DFT results

r²SCAN run on Ba8PdAg2 (C2/m) finished: elastic constant C46 = 1.7 GPa
r²SCAN run on TiCoRhIr (Pmmm) finished: Ir 5d electron count per atom (filled states) = 8.0, occupied Ir 5d band center relative to the Fermi level = -3.21 eV